{"formula": "Pd4AgSn(100) surface", "sg": "C2/m", "case": "4.2 Å film", "xc": "r2SCAN+D3(BJ)", "remark": "doubtful", "near-Fermi-level density of states (DOS, window half-width ≈ 0.2 eV) [states/eV per atom]": 0.644}
{"formula": "HfSe3", "sg": "P21/m", "case": "Na substituting for Hf, 12.5% Na", "observed": "undoped HfSe3 (ZrSe3 type, P21/m): optical gap = 1.02 eV (diffuse reflectance spectroscopy)", "xc": "HSE06+D3(BJ)", "calculated largest energy gap near the Fermi level [eV]": 0.423, "calculated occupied-unoccupied gap [eV]": 0.000}